Computed values

compound & symmetry & case & functional & result & lab value \\
\hline
SrB6 & Pm-3m & (211) surface & r2SCAN meta-GGA & workfunction 3.81 eV & SrB6 (Pm-3m): work function = 2.67 eV (thermionic emission) \\
ScInTe3 & R3m & - & r2SCAN meta-GGA & volume 34.6 Å^3/atom & - \\